Simulation summary

gas-phase dissociative electron attachment e⁻ + PGMEA → CH3OCH2C(CH3)OC(O)CH3 + H⁻, parent molecule: 1-methoxy-2-propyl acetate; r2SCAN-D4//ωB97X-D3(BJ) (remark: not checked against measurements); 0 K thermochemical threshold energy 3.22 eV
the gas-phase dissociative ionization e⁻ + MoO2(NH2)2 → MoO2(NH2) + NH2⁺ + 2 e⁻; PBE0-D3(BJ)//ωB97X-D3(BJ) (remark: not checked against measurements); 0 K thermochemical threshold energy 14.83 eV
dissociative electron capture by WF$_3$(OH) in the gas phase giving WF$_3$ + OH⁻; B2GP-PLYP-D3(BJ)//ωB97X-D3(BJ) (remark: not checked against measurements; a ground state's spin is unsure); 0 K thermochemical threshold energy 2.92 eV
gas-phase dissociative electron attachment e⁻ + SiCl2(OSiMe3) → SiCl2⁻ + OSiMe3; ωB97M-V//ωB97X-D3(BJ) (remark: not checked against measurements); 0 K thermochemical threshold energy 2.64 eV
gas-phase dissociative electron attachment e⁻ + InH2(SiMe3) → InH2⁻ + SiMe3; CCSD(T)//ωB97X-D3(BJ) (remark: not checked against measurements); 0 K thermochemical threshold energy 1.28 eV
MoCl(CO)$_3$⁻ + CO⁺ ion-pair channel of gas-phase MoCl(CO)$_4$ under electron impact; ωB97M-V//ωB97X-D3(BJ) (remark: not checked against measurements); 0 K thermochemical threshold energy 11.95 eV
the gas-phase dissociative ionization e⁻ + MoO2FCl → MoOFCl⁺ + O + 2 e⁻; PBE0-D3(BJ)//ωB97X-D3(BJ) (remark: not checked against measurements); 0 K thermochemical threshold energy 15.37 eV
the gas-phase dissociative electron attachment e⁻ + NMe3 → NMe2 + CH3⁻, parent molecule: trimethylamine; ωB97M-V//ωB97X-D3(BJ) (remark: not checked against measurements); 0 K thermochemical threshold energy 3.23 eV
AuCl⁻ + NH$_3$⁺ ion-pair channel of gas-phase AuCl(NH$_3$) under electron impact; B2GP-PLYP-D3(BJ)//ωB97X-D3(BJ) (remark: not checked against measurements); 0 K thermochemical threshold energy 9.95 eV
reaction MoCl$_3$Br(g) + e⁻ → MoCl$_3$(g) + Br⁻(g); B2GP-PLYP-D3(BJ)//ωB97X-D3(BJ) (remark: not checked against measurements); 0 K thermochemical threshold energy -0.28 eV
GaBr⁺ formation from gas-phase GaOBr (e⁻ + GaOBr → GaBr⁺ + O + 2e⁻); PBE0-D3(BJ)//ωB97X-D3(BJ) (remark: not checked against measurements); 0 K thermochemical threshold energy 12.50 eV
the gas-phase ion-pair formation e⁻ + ZrI4 → ZrI3⁺ + I⁻ + e⁻; r2SCAN-D4//ωB97X-D3(BJ) (remark: not checked against measurements); 0 K thermochemical threshold energy 7.75 eV
the gas-phase dissociative electron attachment e⁻ + SH(OEt) → SH + OEt⁻; ωB97M-V//ωB97X-D3(BJ) (remark: not checked against measurements); 0 K thermochemical threshold energy 0.98 eV
gas-phase ion-pair formation e⁻ + SnEt2Cl → SnEtCl⁻ + C2H5⁺ + e⁻; r2SCAN-D4//ωB97X-D3(BJ) (remark: not checked against measurements); 0 K thermochemical threshold energy 8.13 eV
the gas-phase dissociative electron attachment e⁻ + GeHI → GeI + H⁻; ωB97M-V//ωB97X-D3(BJ) (remark: not checked against measurements); 0 K thermochemical threshold energy 1.97 eV
dissociative (e,2e) reaction of gas-phase OsF$_2$ leading to neutral OsF and the F⁺ ion; CCSD(T)//ωB97X-D3(BJ) (remark: not checked against measurements; includes a large, rough spin-orbit shift); 0 K thermochemical threshold energy 22.50 eV
reaction Ir(C$_2$H$_4$)(CO)(g) + e⁻ → Ir(C$_2$H$_4$)⁺(g) + CO(g) + 2e⁻; r2SCAN-D4//ωB97X-D3(BJ) (remark: not checked against measurements); 0 K thermochemical threshold energy 10.27 eV
gas-phase dissociative electron attachment e⁻ + WCl5(NCMe) → WCl4(NCMe)⁻ + Cl, NCMe: acetonitrile; B2GP-PLYP-D3(BJ)//ωB97X-D3(BJ) (remark: not checked against measurements); 0 K thermochemical threshold energy 0.97 eV
gas-phase dissociative ionization e⁻ + nBu → nPr + CH2⁺ + 2 e⁻, parent molecule: butyl radical; PBE0-D3(BJ)//ωB97X-D3(BJ) (remark: not checked against measurements); 0 K thermochemical threshold energy 14.63 eV
the gas-phase dissociative electron attachment e⁻ + AsH2(NHMe) → AsH2 + NHMe⁻; PBE0-D3(BJ)//ωB97X-D3(BJ) (remark: not checked against measurements); 0 K thermochemical threshold energy 2.15 eV
the gas-phase dissociative electron attachment e⁻ + Htriaz → (CH3)2CHNNNH⁻ + iPr, parent molecule: 1,3-diisopropyltriazene; ωB97M-V//ωB97X-D3(BJ) (remark: not checked against measurements); 0 K thermochemical threshold energy 1.42 eV
dissociative (e,2e) reaction of gas-phase RhF$_3$ leading to neutral RhF$_2$ and the F⁺ ion; ωB97M-V//ωB97X-D3(BJ) (remark: not checked against measurements); 0 K thermochemical threshold energy 19.83 eV
gas-phase dissociative electron attachment e⁻ + AlH2(OiPr) → AlH(OiPr)⁻ + H; PBE0-D3(BJ)//ωB97X-D3(BJ) (remark: not checked against measurements); 0 K thermochemical threshold energy 2.27 eV
dipolar dissociation (DD) channel e⁻ + (COF)$_2$ → F⁻ + [OCFCO]⁺ + e⁻ (gas phase), parent molecule: oxalyl fluoride; ωB97M-V//ωB97X-D3(BJ) (remark: not checked against measurements); 0 K thermochemical threshold energy 10.38 eV
gas-phase dissociative electron attachment e⁻ + InH(NEt2) → InH⁻ + NEt2; B2GP-PLYP-D3(BJ)//ωB97X-D3(BJ) (remark: not checked against measurements); 0 K thermochemical threshold energy 0.88 eV
gas-phase dissociative ionization e⁻ + SiMe3(OCH2CF3) → SiMe2(OCH2CF3) + CH3⁺ + 2 e⁻; r2SCAN-D4//ωB97X-D3(BJ) (remark: not checked against measurements); 0 K thermochemical threshold energy 13.82 eV
gas-phase dissociative ionization e⁻ + cyclohexanone → C6H9O (SMILES O=C1[CH]CCCC1) + H⁺ + 2 e⁻; ωB97M-V//ωB97X-D3(BJ); 0 K thermochemical threshold energy 17.28 eV
dissociative electron capture by CH$_2$SiH$_3$ in the gas phase giving SiH$_3$ + CH$_2$⁻, parent molecule: silylmethyl radical; CCSD(T)//ωB97X-D3(BJ) (remark: not checked against measurements); 0 K thermochemical threshold energy 3.50 eV
gas-phase ion-pair formation e⁻ + GeMe2(SiH3) → GeMe2⁺ + SiH3⁻ + e⁻; r2SCAN-D4//ωB97X-D3(BJ) (remark: not checked against measurements); 0 K thermochemical threshold energy 8.45 eV
gas-phase dissociative ionization e⁻ + MgCp(SMe) → MgCp⁺ + SMe + 2 e⁻; PBE0-D3(BJ)//ωB97X-D3(BJ) (remark: not checked against measurements); 0 K thermochemical threshold energy 9.76 eV
gas-phase dissociative electron attachment e⁻ + (SiMe2OMe)2O → (CH3)2SiOSi(CH3)2OCH3 + OCH3⁻, parent molecule: 1,3-dimethoxytetramethyldisiloxane; ωB97M-V//ωB97X-D3(BJ) (remark: not checked against measurements); 0 K thermochemical threshold energy 3.80 eV
gas-phase dissociative ionization e⁻ + Te(SiMe3)Cl → TeCl⁺ + SiMe3 + 2 e⁻; r2SCAN-D4//ωB97X-D3(BJ) (remark: not checked against measurements); 0 K thermochemical threshold energy 11.49 eV